Simulation summary

Compound & Space group & Case & Functional & Remark & Result \\
\hline
bixbyite indium oxide & No. 206 & point defect $\mathrm{Ru_{In}}$, charge +1, spin 1, on the In site with 6 O at a mean 2.18 Å, about Ci symmetry, nucleus: In with 6 O at 2.12 to 2.22 Å, 3.83 Å from the atom with the most spin, mean of 2 alike & r2SCAN on HSE06 geometries & the isotropic part lacks core polarization & indium-115 isotropic HFC constant 3.72 MHz; anisotropic ¹¹⁵In hyperfine interaction constant b (A∥ = a + 2b) 0.44 MHz \\
La_Hf at the (110) twin boundary in monoclinic HfO$_{2}$ & - & most stable site, charge -1, one solute atom per 1.15 nm² & r²SCAN & no finite-size charge correction & distance between the lanthanum solute and its closest oxygen neighbor 2.28 Å; Bader charge of the La solute 2.15 e; V$_{Vor}$(La solute) 12.2 Å^3 \\
C & Fd-3m & Si on C's site next to interstitial C, in its lowest form at each charge & DD-r2SCAN & - & relaxation volume for q = -2, E$_{F}$ at the VBM 19.2 Å^3; relaxation volume of the defect with charge -2, electron chemical potential at the CBM 17.5 Å^3; minimum dE_f/dε over defect orientations for biaxial tensile strain in the (001) plane, q = -2, E$_{F}$ at the VBM -1261 meV/%; largest (most positive) strain derivative of the formation energy among defect orientations, (001) biaxial tension, charge state -2, Fermi level at the valence band maximum -495 meV/%; rate of change of the formation energy with uniaxial-stress tensile strain along [110], q = -2, Fermi energy at the valence band edge, lowest value over orientations -703 meV/%; maximum strain derivative of the defect formation energy over orientations, uniaxial tension along [110], charge state -2, Fermi level at the VBM -196 meV/% \\
gaseous WCl4(OiPr)2 & - & name: tetrachlorodiisopropoxotungsten & binary-encounter-Bethe (BEB) theory on Hartree-Fock orbitals with an ωB97M-V threshold & not checked against measurements & maximum total electron-impact ionization cross section 33.5 Å²; electron ionization (EI) cross-section peak energy 78 eV \\
a C vacancy near the interface of SiO2 on 4H-SiC(11-20) & - & 6.9 Å into the 4H-SiC from interface 1, at a site bonded to 4 Si & HSE06 & one site in one model & spin-only total magnetic moment of the supercell, charge state +2 0.00 μ_B; d(Si–Si), shortest across the vacancy in the +2 charge state 3.26 Å \\
bare hexagonal La2O3(0001) & - & S atom (in F4S; bonded to 4 F) of reacted SF6 (split into F4S (on La) and 2 × F (on La)), coverage 0.83 per nm² & r2SCAN on r2SCAN+rVV10 geometries & other products may be lower; a little less sure, as it converged slowly & Bader charge of S with the core hole (hole charge included) 2.05 e; increase in the adsorbate's Bader electron population with the core hole (an overestimate of the charge transfer) 0.44 \\
a-GaZnO (Ga:Zn = 1:2) & - & Zn atom (bonded to 4 O; 3.78 Å from the defect) at an O vacancy holding one H (charge -1; as H on metal; the missing O was bonded to 2 Ga and 1 Zn; nearest metals Zn at 1.8 Å, Ga at 1.9 Å, Ga at 2.1 Å, Zn at 2.7 Å and Ga at 3.4 Å) & r²SCAN & such values missed their lab check; a learned potential made the glass; metals trap two of the electrons, and in HSE06 such forms are almost never as stable as charge +1 & ⁶⁷Zn quadrupolar coupling constant C_Q 37.6 MHz; asymmetry η$_{Q}$ of the quadrupole coupling tensor 0.52 \\
HfZrO4 & Pc & Al on Zr's site next to F on O's site, polar orthorhombic phase, Hf and Zr in alternate (001) planes, charge +1, spin 1/2, on the O site with 2 Hf and 1 Zr at a mean 2.11 Å, about C1 symmetry, nucleus: O with 1 Al at 1.97 Å, 1 Zr at 2.08 Å, 1 Hf at 2.23 Å and 1 O at 2.27 Å, 2.27 Å from the atom with the most spin & DD-PBE0 on HSE06 geometries & a lower, rearranged state exists & ¹⁷O Fermi contact term -50.8 MHz; anisotropic part b of the ¹⁷O hyperfine interaction (A∥ = a$_{iso}$ + 2b) -43.4 MHz; ¹⁷O quadrupole coupling constant -3.38 MHz; spin-up minus spin-down electron count in the atom's Voronoi cell 0.264 electrons \\
decomposition of SiHI$_{2}$* to SiI$_{2}$* + H* over silicon-terminated Mo$_{3}$Si(110) with preadsorbed fluorine (14.8 atoms/nm²) & - & surface cell area 1.35 nm² & harmonic transition-state theory on r2SCAN+rVV10//rev-vdW-DF2 & the same calculation in rev-vdW-DF2 missed its lab check on clean surfaces' barriers; the surface itself rearranges; the layer rearranges into a lower form than its reference; the layer has a lower arrangement that the search missed; the layer rearranges into a higher form than its reference, and a lower one may exist; may include a further rebuilding of the surface & 300 °C reverse rate constant per site at unit coverages, log10(k/s⁻¹) 6.6 \\
heavily calcium-doped GaN (P63mc, 2.78% of the gallium replaced, 1.2×10²¹ dopant atoms/cm³) & - & periodic neutral impurities, r2SCAN lattice of the undoped host, spin-orbit coupling neglected & LAK on r2SCAN geometries & not checked against measurements; its carriers are neither clearly free nor bound & relative valence-band velocity after folding correction, at a hole filling of one per dopant 0.91; spectral weight remaining in the unfolded VB where the Fermi level would lie for one hole per dopant 78 %; share of the band on Ca in the valence band at the level that one hole per dopant would reach 0.7 %; valence-band character on the replaced host atom in the undoped crystal at the one-hole-per-dopant Fermi level 0.7 % \\
hydroxylated α-Al2O3(0001), with 15.3 bridging OH per nm² & - & reaction O-H* + Al(iPr)3 → O-Al(iPr)2* + C3H8 (first ligand exchange), 1.37 nm² cell & HSE06-D3(BJ)//r2SCAN+rVV10 & the saddle covers only part of the step & calculated E$_{gap}$ (thin slab, incl. surface states, TS) 5.12 eV \\
amorphous Si3N4 with 4.3 F and 4.3 NH per nm² & - & etch step (*N)3SiF + HF(g) + NH3(g) → (*N)2SiF2 + *NH + NH3(g) (HF breaking the Si-N back bond, with NH3 as the proton's relay), at the Si that starts bonded to F at 1.58, N at 1.73, N at 1.77 and N at 1.80 Å, whose 1.80 Å bond breaks, 1.16 nm² cell & RPBE//r2SCAN+rVV10 & r2SCAN+rVV10 missed its lab check on barriers; a barrierless path may exist; a higher saddle may lie on the way; a lower path may exist; its edge-sharing tetrahedra may be unusually reactive; one patch of a glass that a learned potential made; one site of one small amorphous model; the saddle covers only a later part of the step; the surface is metastable, as it has a lower form & activation energy relative to the start of the reaction path 2.49 eV; energy of the transition state with respect to the infinitely separated reactants 1.48 eV \\